Compound & Symmetry & System & Method & Remark & Result \\
\hline
orthorhombic magnesium molybdenum nitride (Mg$_3$MoN$_4$) & Pmn2$_1$ & H interstitial defect (H$_\text{i}$) & r2SCAN with HSE06 band edges & - & ZPL (h⁺ capture at q = -1) 2.69 eV; Franck-Condon shift d$_{FC}$ for capture of a hole by a center of charge -1 1.32 eV; free-to-bound emission peak (radiative hole capture, initial q = -1) 1.37 eV; emission FWHM at room temperature for hole capture in charge state -1 0.67 eV \\
(1 1 $\bar{1}$)-oriented thortveitite-type Zn$_2$P$_2$O$_7$ surface & - & outermost layer half a layer of O, subsurface half a layer of O and P & r²SCAN & - & γ$_{surf}$ 0.90 J/m2 \\
Cs2MgCl4 & Pnma & (101) surface, ending in 2 Cl over Cs and Cl, from the bulk band edges & HSE & - & CBM depth below vacuum 1.19 eV \\
zinc-blende InAs & - & F incorporated on the As sublattice (FAs) & r2SCAN+rVV10 with HSE06 band edges & further charges may be stable & trap level E$_t$ − E$_v$ (2+/0) 0.30 eV; trap depth E$_c$ − E$_t$ (2+/0) 0.13 eV \\